Computed values

1. Ta3Ga2N (space group P4132): DFT-PBEsol bulk elastic modulus 228 GPa
2. tetragonal LaYAgAl(110) surface (space group P4mm), 10.1 Å thick layer: DFT (r2SCAN) mean NN distance 3.047 Å, slab thickness d between the centres of the outermost atoms 7.749 Å, smallest interatomic separation 2.925 Å
3. tetragonal LaRhPdIn2(100) surface (space group P4/nmm), 9.1 Å thick layer: r2SCAN+rVV10 electronic density of states near the Fermi level (within about 0.2 eV) 0.576 states/eV per atom
4. triclinic Ba4Mn3NiAs4N2 (space group P1): DFT-PBEsol (remark: doubtful) mean atomic volume 20.5 Å^3/atom
5. NbCrGaC (space group P63mc): DFT-PBEsol c33 291.4 GPa, c44 140.7 GPa, ν (Hill average) 0.264, polycrystalline P-wave velocity 6.643 km s⁻¹, transverse elastic wave velocity in the polycrystal 3.764 km s⁻¹, elastic Debye temperature θ_D 536.6 K
6. tetragonal Ti2Pt9Pd (space group P4/mmm), Ni at the Pt position (site 2 of 4), 1-in-18 replacement: DFT-PBEsol ΔE_sub 0.42 eV
7. HfFe4Ge6 (space group I-42m), (001) surface, 4.3 Å film: DFT (r2SCAN) largest atomic spin magnetic moment 2.801 μ_B
8. orthorhombic Pt3CdO6 (space group Cmmm), Ga at the Cd position, 1-in-4 replacement: DFT (r2SCAN) (remark: doubtful: the moment doesn't fit the electron count, so bands are partly filled on this k-mesh) net μ_spin per cell 0.882 μ_B, largest atomic spin magnetic moment 0.066 μ_B